| formula | symmetry | theory | remark | top optical phonon [cm-1] |
|---|---|---|---|---|
| SnGaNi | I4mm | PET-OMat-S (machine-learned potential) | without LO-TO splitting | 158 |
| PbSi5C5Sn | P3 | PET-OMat-S (machine-learned potential) | without LO-TO splitting | 741 |